Computed values

crystal, space group, method, formation energy [eV/atom]
AlSrF5, Cmcm, r2SCAN meta-GGA, -4.01